| formula | symmetry | theory | result |
|---|---|---|---|
| La2Co2O5 | Ima2 | r2SCAN+U | heat of formation -2.62 eV atom⁻¹ |
| Gd2UO4N | R3m | r2SCAN meta-GGA | D_calc 9.52 g/cm^3; energy relative to the most stable decomposition products 58 meV per atom; cohesion energy 6.96 eV atom⁻¹ |
| KCaPd2H6 | Fm-3m | DFT (PBEsol) | computed band gap 0.00 eV |
| Th3NbSn4Ge | P-31m | r2SCAN meta-GGA | heat of formation -0.56 eV atom⁻¹ |
| SrAcMnFeO6 | P4/nmm | r2SCAN+U | volume 11.9 Å^3/atom |
| SrLa2Al2O7 | I4mm | r2SCAN meta-GGA | D_calc 6.17 g/cm^3; cohesion energy 6.57 eV atom⁻¹ |
| RbEu2O(BO3) | C2/c | DFT (PBE) | heat of formation -2.42 eV atom⁻¹ |
| SrCoFeO4 | Cc | r2SCAN+U | total magnetic moment per atom 0.14 μB/atom |
| FeRhAl2 | I4/mmm | r2SCAN meta-GGA | highest magnetic moment on any atom 2.16 μ_B; saturation magnetization 0.00 T; magnitude of the spin polarisation P at the Fermi energy 0.0 %; energy change from FM to the most stable non-FM ordering -175.7 meV per magnetic atom |
| YInN2 | R-3m | r2SCAN meta-GGA | total magnetic moment per atom 0.00 μB/atom |
| FeAl2B2 | Fmmm | r2SCAN meta-GGA | highest magnetic moment on any atom 1.41 μ_B; saturation magnetization 0.00 T; magnitude of the spin polarisation P at the Fermi energy 0.0 %; energy change from FM to the most stable non-FM ordering -381 meV per magnetic atom |
| MgTi2Co4Be | P4/mmm | DFT (PBE) | volume 12.0 Å^3/atom |